| Crystal | Case | Functional | Remark | Result |
|---|---|---|---|---|
| amorphous Ga-Zn mixed oxide with a molar Ga-to-Zn ratio of 1:1 | Ga atom (bonded to 4 O; 3.05 Å from the defect) at interstitial H (charge -1; as H on metal; nearest metals Zn at 1.7 Å, Zn at 1.8 Å, Ga at 3.0 Å, Ga at 3.1 Å and Ga at 3.1 Å) | r2SCAN | such values missed their lab check; a learned potential made the glass; usually not the lowest form at this charge | quadrupole coupling C_Q of ⁷¹Ga 14.5 MHz; field-gradient asymmetry η 0.83 |
| amorphous In-Ga mixed oxide with a molar In-to-Ga ratio of 2:1 | Ga atom (bonded to 5 O at 1.85 to 2.13 Å), quenched sample no. 4, free of defects | r2SCAN with semicore states | such values missed their lab check; a learned potential made the glass | quadrupole coupling C_Q of ⁷¹Ga -14.9 MHz |
| amorphous In-Ga mixed oxide with a molar In-to-Ga ratio of 1:1 | Ga atom (bonded to 4 O; 2.98 Å from the defect) at an O vacancy with one H 4.3 Å away (charge -1; as H on metal; the missing O was bonded to 1 In and 2 Ga; the metals nearest to the vacant site are Ga at 1.6 Å, Ga at 1.7 Å, In at 1.8 Å, Ga at 2.7 Å and Ga at 4.2 Å) | r2SCAN | such values missed their lab check; a learned potential made the glass; metals trap two of the electrons, and in HSE06 such forms are almost never as stable as charge +1 | quadrupole coupling C_Q of ⁷¹Ga -11.9 MHz; field-gradient asymmetry η 0.32 |
| amorphous InGaZnO4 (cooled at 3 K/ps) | Ga atom (bonded to 5 O; 3.80 Å from the defect) at interstitial H (charge -1; as H on metal; nearest metals In at 1.8 Å, Zn at 2.5 Å, Ga at 2.9 Å, In at 3.1 Å and Ga at 3.1 Å) | r2SCAN | such values missed their lab check; a learned potential made the glass; usually not the lowest form at this charge; includes a lasting rearrangement of the glass | quadrupole coupling C_Q of ⁷¹Ga 10.5 MHz; field-gradient asymmetry η 0.27 |